First-principles data

| formula | space group | functional | hyperbolic bandwidth [eV] | mean interband ε″ (800–2500 nm) |
|---|---|---|---|---|
| CaScPt2Ga2 | P-3m1 | r2SCAN | 0.19 | 17 |
| ScMg2ZrAg2Au2 | P-4m2 | r2SCAN | 0.00 | 33 |
| La3NiN | Pnma | r2SCAN | 0.00 | 35 |
| CaIn2Sb | P4/mmm | r2SCAN+rVV10 | 0.00 | 55 |
| Pd5SbAs | P4/mmm | r2SCAN | 0.00 | 26 |
| CaAu2Si2 | P4/nmm | r2SCAN | 0.00 | 25 |
| BaCa3Pt | I4mm | r2SCAN+rVV10 | 0.00 | 36 |
| Mg3RuRh2Ga3 | P-62m | r2SCAN | 0.00 | 43 |
| Ca2Ir3ZnGa4 | P-4m2 | r2SCAN | 0.00 | 51 |
| LaZr8 | I4/mmm | r2SCAN | 0.00 | 47 |
| ordered CaRh2Sb0.5As1.5 | P-4m2 | r2SCAN | 0.00 | 36 |
| Zr3C2O | C2/m | r2SCAN | 0.00 | 27 |
| LiBaRh2As2 | P-3m1 | r2SCAN | 0.00 | 15 |
| Th2Cu | I4/mcm | r2SCAN | 0.00 | 83 |
| La2Ag3Zn2 | Cmcm | r2SCAN | 0.00 | 50 |
| AgZn6In | Pmm2 | r2SCAN | 0.00 | 56 |